Computed values

## tetragonal P42/nmc HfO₂ with Si substituting 6.25% of the cations, coherent with the (111) plane of the polar phase at -2% biaxial strain, in its own most stable orientation, one SQS supercell (Hf₃₀Si₂O₆₄)
r²SCAN+rVV10 results
remark: not checked against measurements; the tetragonal cell is distorted, and is tetragonal only on average
ε∞ (mean): 4.59

## polar orthorhombic (Pca21) Hf0.5Zr0.5O2 with Zn on 3.12% of the cation sites and compensating vacancies on 1.56% of the O sites, stress-free, one quasi-random Zr16Hf15ZnO63 cell
HSE06 results
remark: not checked against measurements
ε∞ (mean): 4.51

## tetragonal (P42/nmc) Hf0.5Zr0.5O2 with uncompensated vacancies on 1.56% of the O sites, clamped to the polar phase's (111) plane at -2% biaxial strain, in its own lowest orientation, one quasi-random Hf16Zr16O63 cell
PBEsol results
remark: not checked against measurements; the tetragonal cell is distorted, and is tetragonal only on average
ε∞ (mean): 5.41

## monoclinic (P21/c) HfO₂ with Sc on 6.25% of cation sites and F on 3.12% of anion sites, fully relaxed, single Hf₃₀Sc₂O₆₂F₂ SQS
HSE06 results
remark: not checked against measurements
ε∞ (mean): 4.20